First-principles data

Task: estimate the r²SCAN result for interstitial Sn in amorphous Ru70Ta30 (initially placed in the largest voids and relaxed, averaged over sites) (remark: a learned potential made the glass).
Answer: q_Bader(Sn) at the lowest-barrier saddle point 0.23 e, V_B(Sn) at the TS of the lowest-E_a hop 16.5 Å3, Sn magnetic moment at the saddle point of the easiest hop 0 μ_B and closest-atom distance from Sn at the transition state of the lowest-barrier diffusion hop 2.53 Å

Task: estimate the r²SCAN result for Sn migration by the vacancy mechanism in TaC [Fm-3m] (on C's site, paired with a vacancy of C).
Answer: Q_B(Sn, TS) from Bader charge analysis -0.26 e, transition-state tin magnetic moment 0 μ_B, relaxation volume at the saddle point 23.5 Å3, shortest Sn–C separation in the transition-state geometry 2.07 Å and shortest Sn–Ta separation in the transition-state geometry 2.51 Å